Relaxed structures from a DFT study of the ligand transfer F* + AlCl(CH3)2 → CH3* + AlFCl(CH3), which hands CH3 to the added Zn atom (originally bonded to 5 F) on ZnF2(110) with one added ZnF2 unit

They can include metastable forms and reference structures, such as a clean host or a free molecule. Learned potentials proposed many of the starting structures, and made any amorphous part.

A slab (AlC2ClF98H6Zn49), relaxed in r2SCAN+rVV10 with the first 40 atoms held:
157
Lattice="13.2354 0 0 6.6177 12.4841 0 0 0 27.5" pbc="T T F"
F 0.038 0 6
F 6.654 0 6
F 6.655 3.121 6
F 13.273 3.121 6
F 6.655 6.242 6
F 13.272 6.242 6
F 6.656 9.364 6
F 13.272 9.363 6
F 4.474 1.561 6.997
F 11.092 1.561 6.997
F 4.474 4.682 6.997
F 11.091 4.682 6.997
F 4.474 7.803 6.997
F 11.091 7.803 6.997
F 11.091 10.924 6.997
F 17.709 10.924 6.997
Zn 6.56 1.561 7.133
Zn 13.178 1.561 7.133
Zn 6.56 4.682 7.133
Zn 13.178 4.682 7.133
Zn 6.56 7.803 7.133
Zn 13.178 7.803 7.133
Zn 6.56 10.924 7.133
Zn 13.178 10.924 7.133
F 2.024 1.561 7.246
F 8.642 1.561 7.245
F 8.642 4.682 7.246
F 15.259 4.682 7.246
F 8.642 7.803 7.246
F 15.259 7.803 7.245
F 8.642 10.924 7.246
F 15.259 10.924 7.246
Zn 3.267 0 7.311
Zn 9.885 0 7.311
Zn 3.267 3.121 7.311
Zn 9.884 3.121 7.311
Zn 9.884 6.242 7.311
Zn 16.502 6.242 7.311
Zn 9.884 9.363 7.311
Zn 16.502 9.363 7.311
F 13.077 6.253 8.548
F 13.083 9.35 8.54
F 13.084 0.003 8.56
F 6.474 3.123 8.558
F 13.094 3.128 8.565
F 6.463 6.242 8.558
F 6.472 9.363 8.559
F 13.079 12.48 8.553
F 3.385 0.01 9.278
F 10.01 0.004 9.262
F 3.372 3.093 9.275
F 10.005 3.147 9.269
F 3.366 6.241 9.265
F 10.028 6.242 9.278
F 10.024 9.358 9.267
F 16.596 9.356 9.266
F 7.934 1.564 10.438
F 14.555 10.932 10.423
F 1.314 1.553 10.483
Zn 9.919 1.565 10.542
Zn 3.3 4.668 10.542
F 7.933 4.693 10.48
F 14.548 4.685 10.452
Zn 13.216 6.219 10.521
F 7.925 7.787 10.486
F 14.539 7.792 10.508
Zn 13.223 9.382 10.498
F 7.925 10.936 10.482
Zn 6.605 0.017 10.551
Zn 13.216 0.001 10.567
Zn 3.302 1.547 10.63
Zn 6.615 3.127 10.562
Zn 13.236 3.108 10.578
F 5.277 4.67 10.631
Zn 9.923 4.691 10.611
Zn 6.595 6.239 10.562
F 5.276 7.805 10.635
Zn 9.923 7.773 10.591
Zn 16.537 7.798 10.554
Zn 6.615 9.363 10.555
Zn 16.537 10.927 10.551
F 18.512 10.924 10.634
Zn 9.92 10.966 10.592
F 5.293 1.573 10.663
F 11.901 1.57 10.65
F 11.923 4.671 10.672
F 11.943 7.8 10.726
F 11.922 10.93 10.653
F 9.839 9.37 11.779
F 3.265 0.028 11.935
F 9.838 3.089 11.851
F 3.2 3.155 11.878
F 9.914 6.215 11.914
F 16.466 6.239 11.86
F 16.465 9.362 11.857
F 16.453 12.477 11.861
F 6.776 0.026 12.547
F 6.611 9.377 12.55
F 13.471 9.444 12.51
F 0.016 0.033 12.569
F 6.722 3.122 12.564
F 13.379 3.113 12.591
F 6.591 6.206 12.559
F 13.407 6.16 12.571
Zn 13.346 7.824 13.635
F 8.665 7.756 13.728
Zn 9.828 9.381 13.715
F 11.239 10.864 13.699
Zn 3.297 3.128 13.83
Zn 9.971 3.101 13.804
F 11.244 4.633 13.832
Zn 3.367 6.237 13.803
F 11.274 7.886 13.761
Zn 16.591 9.371 13.799
Zn 16.539 12.479 13.812
F 4.594 1.597 13.894
Zn 13.237 10.944 13.927
F 8.676 10.994 13.868
F 11.194 1.548 13.962
Zn 6.649 1.569 13.996
Zn 13.285 1.577 14.023
F 8.728 4.603 14.05
F 4.544 4.66 13.978
Zn 6.662 4.672 13.999
Zn 13.243 4.698 14.029
Zn 9.929 6.222 13.968
F 4.557 7.81 13.999
Zn 6.661 7.804 13.97
F 17.785 10.943 13.978
Zn 6.646 10.953 13.975
Zn 10.018 12.467 14.018
F 8.732 1.54 14.11
F 2.121 1.595 14.139
F 15.334 7.805 14.056
F 15.318 10.874 14.126
F 15.307 4.754 14.163
F 6.585 3.116 15.148
F 6.62 6.248 15.122
F 13.061 9.238 15.086
F 6.652 9.377 15.111
F 13.249 12.448 15.115
F 13.224 0.011 15.154
F 13.214 3.166 15.176
F 13.07 6.499 15.173
F 9.79 9.171 15.707
F 10.399 6.501 15.839
Zn 11.725 7.859 16.001
Cl 10.427 12.054 16.451
Al 10.186 9.977 17.181
H 12.932 8.529 17.579
C 11.958 9.016 17.758
H 12.335 10.044 17.897
H 7.944 10.234 18.267
C 8.913 9.867 18.617
H 11.622 8.632 18.722
H 8.771 8.839 18.959
H 9.194 10.47 19.483

A slab (AlC2ClF98H6Zn49), relaxed in r2SCAN+rVV10 with the first 40 atoms held:
157
Lattice="13.2354 0 0 6.6177 12.4841 0 0 0 27.5" pbc="T T F"
F 0.038 0 6
F 6.654 0 6
F 6.655 3.121 6
F 13.273 3.121 6
F 6.655 6.242 6
F 13.272 6.242 6
F 6.656 9.364 6
F 13.272 9.363 6
F 4.474 1.561 6.997
F 11.092 1.561 6.997
F 4.474 4.682 6.997
F 11.091 4.682 6.997
F 4.474 7.803 6.997
F 11.091 7.803 6.997
F 11.091 10.924 6.997
F 17.709 10.924 6.997
Zn 6.56 1.561 7.133
Zn 13.178 1.561 7.133
Zn 6.56 4.682 7.133
Zn 13.178 4.682 7.133
Zn 6.56 7.803 7.133
Zn 13.178 7.803 7.133
Zn 6.56 10.924 7.133
Zn 13.178 10.924 7.133
F 2.024 1.561 7.246
F 8.642 1.561 7.245
F 8.642 4.682 7.246
F 15.259 4.682 7.246
F 8.642 7.803 7.246
F 15.259 7.803 7.245
F 8.642 10.924 7.246
F 15.259 10.924 7.246
Zn 3.267 0 7.311
Zn 9.885 0 7.311
Zn 3.267 3.121 7.311
Zn 9.884 3.121 7.311
Zn 9.884 6.242 7.311
Zn 16.502 6.242 7.311
Zn 9.884 9.363 7.311
Zn 16.502 9.363 7.311
F 6.46 3.124 8.549
F 13.077 3.122 8.549
F 13.073 6.262 8.531
F 13.077 9.353 8.542
F 13.072 12.472 8.536
F 6.466 6.249 8.56
F 6.466 9.361 8.564
F 19.7 12.481 8.558
F 3.402 3.113 9.255
F 10.022 3.147 9.257
F 3.36 6.286 9.27
F 10.028 6.282 9.293
F 10.038 9.331 9.297
F 16.581 9.358 9.291
F 10.021 12.452 9.267
F 16.621 12.453 9.267
F 1.317 1.547 10.425
F 7.935 1.58 10.385
F 14.557 4.658 10.378
Zn 6.614 0.034 10.503
Zn 3.302 1.552 10.541
Zn 9.926 1.558 10.512
Zn 3.31 4.684 10.518
F 7.934 4.696 10.453
Zn 13.228 6.202 10.475
F 7.941 7.809 10.5
Zn 13.215 9.386 10.493
F 7.937 10.914 10.459
F 14.546 10.929 10.465
F 5.287 1.581 10.635
Zn 6.619 3.137 10.553
Zn 13.234 3.098 10.552
F 5.29 4.683 10.636
Zn 9.92 4.708 10.587
F 11.916 4.658 10.639
Zn 6.611 6.253 10.561
F 14.531 7.808 10.553
Zn 16.539 7.834 10.634
Zn 6.612 9.363 10.572
Zn 9.921 10.893 10.605
Zn 16.541 10.901 10.621
Zn 6.615 12.471 10.563
F 11.914 1.55 10.658
F 5.286 7.81 10.661
Zn 9.927 7.81 10.696
F 11.95 7.792 10.75
F 11.925 10.945 10.671
F 18.523 10.924 10.661
F 3.206 0.021 11.841
F 9.832 0.022 11.844
F 3.199 3.132 11.839
F 9.816 3.09 11.815
F 16.475 6.206 11.835
F 9.862 6.213 11.931
F 9.883 9.395 11.952
F 16.492 9.378 11.967
F 6.775 0.138 12.488
F 13.427 6.047 12.469
F 13.367 9.465 12.528
F 6.732 3.135 12.558
F 13.417 3.071 12.557
F 6.681 6.236 12.558
F 6.694 9.388 12.572
F 6.742 12.477 12.57
Zn 13.326 7.736 13.47
F 11.358 7.793 13.692
Zn 3.341 0.019 13.794
Zn 9.962 0.001 13.795
Zn 3.315 3.132 13.788
Zn 9.973 3.098 13.766
F 11.257 4.605 13.753
Zn 3.372 6.228 13.783
F 15.272 7.734 13.811
F 11.27 10.998 13.776
Zn 13.264 11.074 13.767
F 4.581 1.579 13.883
F 11.217 1.554 13.89
F 4.57 4.657 13.916
F 8.744 7.817 13.945
Zn 6.664 1.624 13.997
Zn 13.286 1.552 14.002
F 8.729 4.591 14.039
Zn 13.259 4.635 13.962
Zn 6.673 4.695 13.99
Zn 9.932 6.206 13.962
F 4.559 7.772 13.959
Zn 6.686 7.815 13.985
Zn 9.994 9.378 14.024
Zn 16.553 9.355 14.035
Zn 6.668 10.928 14.009
F 17.786 10.945 13.983
F 15.279 10.968 13.999
F 8.75 1.547 14.127
F 2.128 1.586 14.132
F 15.333 4.717 14.149
F 8.763 10.984 14.121
F 13.138 6.424 15.025
F 6.581 0.004 15.076
F 13.206 0.009 15.147
F 6.63 6.251 15.122
F 13.328 9.348 15.113
F 6.593 9.366 15.134
F 6.561 3.147 15.155
F 13.218 3.138 15.152
F 10.434 6.276 15.839
F 10.677 9.137 15.843
Zn 11.777 7.579 16.099
Cl 16.06 9.042 16.438
Al 13.881 9.369 16.781
H 13.938 11.852 17.333
H 13.905 6.829 17.497
C 13.197 7.636 17.682
C 13.507 10.961 17.791
H 12.429 11.131 17.865
H 12.283 7.159 18.081
H 13.504 8.152 18.605
H 13.898 10.887 18.81

A slab (AlC2ClF98H6Zn49), relaxed in r2SCAN+rVV10 with the first 40 atoms held:
157
Lattice="13.2354 0 0 6.6177 12.4841 0 0 0 27.5" pbc="T T F"
F 0.038 0 6
F 6.654 0 6
F 6.655 3.121 6
F 13.273 3.121 6
F 6.655 6.242 6
F 13.272 6.242 6
F 6.656 9.364 6
F 13.272 9.363 6
F 4.474 1.561 6.997
F 11.092 1.561 6.997
F 4.474 4.682 6.997
F 11.091 4.682 6.997
F 4.474 7.803 6.997
F 11.091 7.803 6.997
F 11.091 10.924 6.997
F 17.709 10.924 6.997
Zn 6.56 1.561 7.133
Zn 13.178 1.561 7.133
Zn 6.56 4.682 7.133
Zn 13.178 4.682 7.133
Zn 6.56 7.803 7.133
Zn 13.178 7.803 7.133
Zn 6.56 10.924 7.133
Zn 13.178 10.924 7.133
F 2.024 1.561 7.246
F 8.642 1.561 7.245
F 8.642 4.682 7.246
F 15.259 4.682 7.246
F 8.642 7.803 7.246
F 15.259 7.803 7.245
F 8.642 10.924 7.246
F 15.259 10.924 7.246
Zn 3.267 0 7.311
Zn 9.885 0 7.311
Zn 3.267 3.121 7.311
Zn 9.884 3.121 7.311
Zn 9.884 6.242 7.311
Zn 16.502 6.242 7.311
Zn 9.884 9.363 7.311
Zn 16.502 9.363 7.311
F 13.082 6.255 8.539
F 13.077 9.353 8.548
F 6.466 3.119 8.561
F 13.079 3.126 8.553
F 6.471 6.243 8.559
F 6.462 9.363 8.558
F 13.093 12.478 8.564
F 19.708 12.483 8.558
F 9.99 0.029 9.275
F 3.394 3.118 9.262
F 10.003 3.112 9.279
F 3.362 6.249 9.266
F 10.024 6.248 9.268
F 10.029 9.363 9.278
F 16.602 9.364 9.265
F 10.006 12.458 9.269
F 1.317 1.557 10.437
F 14.554 4.673 10.422
F 14.548 10.921 10.45
Zn 3.301 1.557 10.54
F 7.932 1.568 10.482
F 7.925 4.67 10.481
Zn 13.222 6.223 10.497
F 7.926 7.819 10.485
F 14.539 7.814 10.506
Zn 13.217 9.385 10.521
F 7.933 10.913 10.48
Zn 16.535 10.938 10.541
Zn 6.619 0.013 10.576
Zn 9.92 1.575 10.63
Zn 6.599 3.12 10.567
Zn 13.223 3.105 10.55
Zn 9.92 4.64 10.593
Zn 3.301 4.678 10.552
F 5.277 4.682 10.636
Zn 6.616 6.243 10.555
F 5.277 7.801 10.634
Zn 9.922 7.831 10.592
Zn 16.537 7.808 10.554
Zn 6.595 9.367 10.56
Zn 9.923 10.914 10.611
F 18.512 10.936 10.631
Zn 6.615 12.478 10.562
F 11.911 1.549 10.663
F 5.283 1.552 10.651
F 11.921 4.675 10.654
F 11.943 7.805 10.727
F 11.923 10.935 10.672
F 3.219 0.032 11.85
F 9.838 6.236 11.782
F 3.216 3.128 11.859
F 9.881 3.093 11.937
F 16.464 6.244 11.856
F 9.913 9.39 11.915
F 16.466 9.367 11.86
F 16.435 12.451 11.878
F 13.394 3.095 12.548
F 6.615 6.23 12.549
F 13.472 6.16 12.508
F 0.104 0 12.564
F 6.763 0.008 12.589
F 6.639 3.088 12.569
F 6.592 9.401 12.559
F 13.408 9.444 12.569
Zn 13.349 7.78 13.633
F 11.239 4.741 13.702
Zn 9.827 6.223 13.719
F 8.665 7.85 13.733
Zn 3.352 0.019 13.8
Zn 3.304 3.125 13.81
Zn 3.356 6.233 13.798
F 11.275 7.718 13.766
Zn 16.603 9.368 13.802
F 11.245 10.973 13.83
Zn 16.53 12.479 13.83
F 11.212 1.525 13.898
F 8.676 4.611 13.874
Zn 13.238 4.661 13.927
Zn 6.666 1.544 14.022
F 4.576 1.572 13.956
Zn 13.267 1.552 13.996
Zn 10.018 3.138 14.019
F 4.55 4.662 13.97
Zn 6.645 4.652 13.974
F 4.557 7.795 13.995
Zn 6.661 7.8 13.969
Zn 9.928 9.385 13.969
Zn 6.66 10.932 13.995
Zn 13.244 10.909 14.026
F 17.778 10.946 13.981
F 8.738 1.527 14.144
F 2.115 1.579 14.111
F 15.32 4.73 14.127
F 15.335 7.801 14.057
F 8.728 11.001 14.052
F 15.306 10.851 14.162
F 13.206 0.003 15.146
F 13.248 3.156 15.115
F 6.647 6.227 15.111
F 13.067 6.366 15.082
F 6.614 9.357 15.12
F 6.597 3.109 15.152
F 13.073 9.107 15.171
F 13.213 12.44 15.175
F 9.793 6.44 15.711
F 10.401 9.109 15.84
Zn 11.727 7.75 15.996
Cl 10.423 3.557 16.458
Al 10.191 5.635 17.186
H 12.952 7.042 17.55
C 11.967 6.59 17.753
H 12.322 5.558 17.919
H 7.95 5.409 18.284
C 8.926 5.759 18.63
H 11.648 7.005 18.711
H 8.803 6.788 18.974
H 9.203 5.149 19.493

A slab (CF97H3Zn49), relaxed in r2SCAN+rVV10 with the first 40 atoms held:
150
Lattice="13.2354 0 0 6.6177 12.4841 0 0 0 27.5" pbc="T T F"
F 0.038 0 6
F 6.654 0 6
F 6.655 3.121 6
F 13.273 3.121 6
F 6.655 6.242 6
F 13.272 6.242 6
F 6.656 9.364 6
F 13.272 9.363 6
F 4.474 1.561 6.997
F 11.092 1.561 6.997
F 4.474 4.682 6.997
F 11.091 4.682 6.997
F 4.474 7.803 6.997
F 11.091 7.803 6.997
F 11.091 10.924 6.997
F 17.709 10.924 6.997
Zn 6.56 1.561 7.133
Zn 13.178 1.561 7.133
Zn 6.56 4.682 7.133
Zn 13.178 4.682 7.133
Zn 6.56 7.803 7.133
Zn 13.178 7.803 7.133
Zn 6.56 10.924 7.133
Zn 13.178 10.924 7.133
F 2.024 1.561 7.246
F 8.642 1.561 7.245
F 8.642 4.682 7.246
F 15.259 4.682 7.246
F 8.642 7.803 7.246
F 15.259 7.803 7.245
F 8.642 10.924 7.246
F 15.259 10.924 7.246
Zn 3.267 0 7.311
Zn 9.885 0 7.311
Zn 3.267 3.121 7.311
Zn 9.884 3.121 7.311
Zn 9.884 6.242 7.311
Zn 16.502 6.242 7.311
Zn 9.884 9.363 7.311
Zn 16.502 9.363 7.311
F 6.436 3.129 8.536
F 6.439 6.255 8.541
F 6.439 9.35 8.541
F 19.671 12.477 8.536
F 13.069 3.136 8.557
F 13.078 6.251 8.554
F 13.079 9.355 8.554
F 13.069 12.47 8.558
F 3.445 3.139 9.258
F 10.034 3.167 9.259
F 3.436 6.255 9.288
F 10.01 6.275 9.294
F 10.01 9.33 9.294
F 16.672 9.351 9.288
F 10.035 12.439 9.259
F 16.68 12.467 9.258
F 7.93 1.547 10.332
F 1.312 1.574 10.331
F 7.932 4.67 10.41
F 14.58 4.701 10.413
F 14.589 7.803 10.442
F 7.932 10.936 10.408
F 14.58 10.905 10.414
Zn 13.234 0.034 10.51
Zn 3.302 1.537 10.501
Zn 9.92 1.585 10.502
Zn 6.617 3.088 10.509
Zn 6.639 6.225 10.494
Zn 13.25 6.245 10.537
F 7.933 7.802 10.472
Zn 6.639 9.381 10.494
Zn 13.251 9.361 10.539
Zn 13.251 3.138 10.565
Zn 3.325 4.686 10.597
Zn 9.933 4.72 10.6
Zn 16.565 7.803 10.611
Zn 9.933 10.886 10.599
Zn 16.56 10.92 10.597
Zn 13.251 12.468 10.566
F 5.29 1.533 10.671
F 11.908 1.589 10.67
F 5.316 4.668 10.681
F 11.928 4.697 10.696
Zn 9.94 7.802 10.692
F 11.938 7.803 10.703
F 11.929 10.909 10.697
F 18.551 10.938 10.681
F 5.339 7.802 10.774
F 3.159 0.007 11.823
F 9.701 0.059 11.797
F 3.083 3.063 11.796
F 9.778 3.115 11.825
F 3.322 6.248 11.928
F 9.783 6.22 11.939
F 9.782 9.385 11.937
F 16.558 9.358 11.928
F 0.202 0.123 12.493
F 6.822 2.998 12.493
F 6.804 6.173 12.522
F 13.513 6.234 12.53
F 6.804 9.432 12.52
F 13.515 9.371 12.533
F 13.448 3.142 12.568
F 13.451 12.463 12.569
F 4.608 4.372 13.513
F 17.841 11.235 13.515
F 11.235 7.804 13.578
Zn 9.824 0.122 13.749
Zn 3.211 3 13.749
Zn 6.606 7.803 13.712
Zn 9.909 3.196 13.781
Zn 6.601 4.586 13.766
F 11.225 4.641 13.783
Zn 13.25 7.802 13.817
Zn 6.598 11.018 13.768
F 11.224 10.967 13.777
Zn 9.908 12.411 13.78
F 4.542 1.492 13.858
F 11.159 1.629 13.859
Zn 3.598 6.078 13.9
Zn 16.834 9.529 13.901
Zn 6.599 1.545 14.008
Zn 13.217 1.575 14.008
Zn 13.299 4.698 13.996
Zn 9.964 6.268 13.987
F 8.514 7.803 14.025
Zn 9.962 9.34 13.981
Zn 13.297 10.906 13.999
F 8.617 4.696 14.059
F 8.615 10.911 14.054
F 2.072 1.465 14.167
F 8.689 1.659 14.169
F 15.456 4.659 14.215
F 16.03 7.804 14.225
F 15.453 10.946 14.214
F 5.438 6.465 14.596
F 5.442 9.145 14.597
F 13.232 3.137 15.13
F 6.483 3.187 15.069
F 13.278 6.321 15.054
F 13.262 9.282 15.057
F 19.718 12.418 15.07
F 13.232 12.467 15.132
F 10.247 9.189 15.847
F 10.266 6.435 15.85
Zn 11.289 7.821 16.754
H 13.422 7.218 17.879
C 12.571 7.832 18.174
H 12.915 8.849 18.362
H 12.148 7.425 19.092

A slab (AlC2ClF98H6Zn49), relaxed in r2SCAN+rVV10 with the first 40 atoms held:
157
Lattice="13.2354 0 0 6.6177 12.4841 0 0 0 25" pbc="T T F"
F 0.038 0 6
F 6.654 0 6
F 6.655 3.121 6
F 13.273 3.121 6
F 6.655 6.242 6
F 13.272 6.242 6
F 6.656 9.364 6
F 13.272 9.363 6
F 4.474 1.561 6.997
F 11.092 1.561 6.997
F 4.474 4.682 6.997
F 11.091 4.682 6.997
F 4.474 7.803 6.997
F 11.091 7.803 6.997
F 11.091 10.924 6.997
F 17.709 10.924 6.997
Zn 6.56 1.561 7.133
Zn 13.178 1.561 7.133
Zn 6.56 4.682 7.133
Zn 13.178 4.682 7.133
Zn 6.56 7.803 7.133
Zn 13.178 7.803 7.133
Zn 6.56 10.924 7.133
Zn 13.178 10.924 7.133
F 2.024 1.561 7.246
F 8.642 1.561 7.245
F 8.642 4.682 7.246
F 15.259 4.682 7.246
F 8.642 7.803 7.246
F 15.259 7.803 7.245
F 8.642 10.924 7.246
F 15.259 10.924 7.246
Zn 3.267 0 7.311
Zn 9.885 0 7.311
Zn 3.267 3.121 7.311
Zn 9.884 3.121 7.311
Zn 9.884 6.242 7.311
Zn 16.502 6.242 7.311
Zn 9.884 9.363 7.311
Zn 16.502 9.363 7.311
F 13.077 6.253 8.548
F 13.082 9.351 8.539
F 13.083 0.003 8.56
F 6.473 3.123 8.558
F 13.094 3.128 8.564
F 6.462 6.242 8.558
F 6.471 9.363 8.559
F 13.079 12.48 8.553
F 3.385 0.009 9.279
F 10.01 0.005 9.262
F 3.372 3.093 9.275
F 10.005 3.148 9.268
F 3.366 6.241 9.265
F 10.028 6.244 9.279
F 10.024 9.358 9.268
F 16.596 9.356 9.265
F 7.934 1.565 10.437
F 14.554 10.933 10.421
F 1.313 1.554 10.481
Zn 9.918 1.565 10.541
Zn 3.299 4.668 10.542
F 7.932 4.693 10.479
F 14.547 4.686 10.451
Zn 13.216 6.22 10.521
F 7.925 7.787 10.484
F 14.538 7.792 10.506
Zn 13.222 9.383 10.497
F 7.925 10.936 10.48
Zn 6.605 0.017 10.55
Zn 13.216 0.002 10.566
Zn 3.302 1.546 10.629
F 11.901 1.57 10.65
Zn 6.615 3.128 10.562
Zn 13.236 3.109 10.576
F 5.276 4.67 10.63
Zn 9.922 4.693 10.61
Zn 6.595 6.239 10.562
F 5.276 7.805 10.633
Zn 9.922 7.776 10.593
Zn 16.536 7.798 10.554
Zn 6.615 9.363 10.555
Zn 16.536 10.927 10.551
F 18.512 10.924 10.634
Zn 9.919 10.965 10.595
F 5.292 1.573 10.662
F 11.922 4.672 10.671
F 11.942 7.801 10.727
F 11.921 10.931 10.653
F 9.835 3.091 11.849
F 9.838 9.37 11.786
F 3.263 0.029 11.937
F 3.199 3.154 11.878
F 9.912 6.217 11.915
F 16.465 6.238 11.859
F 16.463 9.362 11.856
F 16.451 12.477 11.859
F 6.775 0.027 12.548
F 6.614 9.377 12.548
F 13.471 9.446 12.506
F 0.022 0.033 12.566
F 6.721 3.121 12.565
F 13.381 3.114 12.589
F 6.592 6.206 12.559
F 13.406 6.163 12.571
Zn 13.346 7.827 13.633
F 8.664 7.757 13.733
Zn 9.827 9.382 13.724
F 11.237 10.864 13.705
Zn 3.294 3.126 13.831
Zn 9.969 3.103 13.802
F 11.243 4.634 13.828
Zn 3.366 6.237 13.802
F 11.273 7.887 13.769
Zn 16.591 9.371 13.797
Zn 16.539 12.48 13.81
F 4.592 1.595 13.901
Zn 13.238 10.944 13.927
F 8.675 10.996 13.877
Zn 6.649 1.569 13.996
F 11.193 1.551 13.951
Zn 13.283 1.579 14.019
F 8.726 4.603 14.049
F 4.543 4.659 13.976
Zn 6.66 4.673 13.999
Zn 13.242 4.698 14.026
Zn 9.927 6.221 13.968
F 4.556 7.81 13.994
Zn 6.66 7.805 13.971
F 17.784 10.943 13.967
Zn 6.644 10.953 13.972
Zn 10.018 12.467 14.021
F 8.732 1.541 14.112
F 2.119 1.593 14.145
F 15.334 7.804 14.056
F 15.319 10.876 14.125
F 15.306 4.753 14.162
F 13.207 0.014 15.146
F 6.584 3.116 15.149
F 6.617 6.248 15.122
F 13.069 9.24 15.079
F 6.646 9.378 15.11
F 13.248 12.449 15.115
F 13.211 3.167 15.174
F 13.074 6.497 15.173
F 9.781 9.169 15.718
F 10.398 6.494 15.839
Zn 11.731 7.845 16.003
Cl 10.43 12.04 16.466
Al 10.201 9.962 17.191
H 12.974 8.553 17.555
C 11.983 8.996 17.749
H 12.323 10.035 17.902
H 8.005 10.25 18.374
H 11.664 8.589 18.709
C 8.969 9.823 18.661
H 8.797 8.78 18.938
H 9.309 10.352 19.555

A slab (AlC2ClF98H6Zn49), relaxed in r2SCAN+rVV10 with the first 40 atoms held:
157
Lattice="13.2354 0 0 6.6177 12.4841 0 0 0 25" pbc="T T F"
F 0.038 0 6
F 6.654 0 6
F 6.655 3.121 6
F 13.273 3.121 6
F 6.655 6.242 6
F 13.272 6.242 6
F 6.656 9.364 6
F 13.272 9.363 6
F 4.474 1.561 6.997
F 11.092 1.561 6.997
F 4.474 4.682 6.997
F 11.091 4.682 6.997
F 4.474 7.803 6.997
F 11.091 7.803 6.997
F 11.091 10.924 6.997
F 17.709 10.924 6.997
Zn 6.56 1.561 7.133
Zn 13.178 1.561 7.133
Zn 6.56 4.682 7.133
Zn 13.178 4.682 7.133
Zn 6.56 7.803 7.133
Zn 13.178 7.803 7.133
Zn 6.56 10.924 7.133
Zn 13.178 10.924 7.133
F 2.024 1.561 7.246
F 8.642 1.561 7.245
F 8.642 4.682 7.246
F 15.259 4.682 7.246
F 8.642 7.803 7.246
F 15.259 7.803 7.245
F 8.642 10.924 7.246
F 15.259 10.924 7.246
Zn 3.267 0 7.311
Zn 9.885 0 7.311
Zn 3.267 3.121 7.311
Zn 9.884 3.121 7.311
Zn 9.884 6.242 7.311
Zn 16.502 6.242 7.311
Zn 9.884 9.363 7.311
Zn 16.502 9.363 7.311
F 6.46 3.124 8.549
F 13.077 3.122 8.549
F 13.073 6.262 8.531
F 13.077 9.353 8.542
F 13.072 12.472 8.536
F 6.466 6.249 8.56
F 6.466 9.361 8.564
F 19.7 12.481 8.558
F 3.402 3.113 9.255
F 10.022 3.147 9.257
F 3.36 6.286 9.27
F 10.028 6.281 9.293
F 10.037 9.331 9.297
F 16.58 9.358 9.291
F 10.021 12.452 9.267
F 16.621 12.453 9.267
F 1.317 1.547 10.425
F 7.935 1.58 10.385
F 14.557 4.658 10.378
Zn 6.614 0.034 10.503
Zn 3.302 1.552 10.541
Zn 9.926 1.558 10.512
Zn 3.31 4.684 10.518
F 7.934 4.696 10.453
Zn 13.227 6.202 10.475
F 7.941 7.809 10.5
Zn 13.214 9.386 10.493
F 7.937 10.914 10.459
F 14.546 10.929 10.465
F 5.287 1.581 10.635
Zn 6.618 3.137 10.553
Zn 13.234 3.098 10.552
F 5.29 4.683 10.636
Zn 9.92 4.708 10.587
F 11.916 4.658 10.639
Zn 6.611 6.253 10.561
F 14.531 7.808 10.553
Zn 16.539 7.834 10.634
Zn 6.611 9.363 10.572
Zn 9.921 10.893 10.605
Zn 16.54 10.901 10.621
Zn 6.615 12.471 10.563
F 11.913 1.55 10.658
F 5.285 7.81 10.661
Zn 9.926 7.81 10.696
F 11.95 7.792 10.75
F 11.924 10.944 10.671
F 18.523 10.924 10.66
F 3.205 0.021 11.841
F 9.832 0.022 11.844
F 3.199 3.132 11.839
F 9.816 3.09 11.815
F 16.474 6.206 11.835
F 9.862 6.213 11.931
F 9.882 9.395 11.952
F 16.492 9.378 11.967
F 6.775 0.138 12.488
F 13.427 6.047 12.469
F 13.367 9.465 12.528
F 6.731 3.135 12.558
F 13.417 3.071 12.557
F 6.681 6.236 12.558
F 6.694 9.388 12.572
F 6.741 12.477 12.57
Zn 13.325 7.736 13.471
F 11.358 7.793 13.692
Zn 3.341 0.019 13.794
Zn 9.962 0.001 13.795
Zn 3.314 3.132 13.788
Zn 9.972 3.098 13.766
F 11.257 4.605 13.753
Zn 3.371 6.228 13.784
F 15.272 7.734 13.811
F 11.269 10.998 13.776
Zn 13.264 11.074 13.767
F 4.581 1.578 13.884
F 11.217 1.554 13.89
F 4.57 4.657 13.916
F 8.744 7.817 13.945
Zn 6.663 1.624 13.997
Zn 13.286 1.552 14.002
F 8.729 4.591 14.039
Zn 13.258 4.635 13.962
Zn 6.673 4.695 13.99
Zn 9.931 6.206 13.962
F 4.559 7.772 13.959
Zn 6.685 7.814 13.985
Zn 9.993 9.378 14.024
Zn 16.552 9.354 14.035
Zn 6.667 10.928 14.009
F 17.785 10.945 13.983
F 15.279 10.968 13.999
F 8.749 1.547 14.127
F 2.128 1.585 14.132
F 15.333 4.717 14.149
F 8.762 10.984 14.12
F 13.138 6.423 15.025
F 6.58 0.004 15.076
F 13.205 0.009 15.147
F 6.629 6.251 15.122
F 13.327 9.348 15.113
F 6.592 9.366 15.134
F 6.56 3.147 15.155
F 13.218 3.138 15.152
F 10.433 6.275 15.839
F 10.676 9.137 15.843
Zn 11.776 7.579 16.099
Cl 16.059 9.042 16.438
Al 13.88 9.368 16.782
H 13.935 11.851 17.334
H 13.904 6.828 17.496
C 13.196 7.635 17.682
C 13.503 10.96 17.792
H 12.425 11.129 17.865
H 12.283 7.157 18.081
H 13.503 8.151 18.604
H 13.893 10.885 18.811
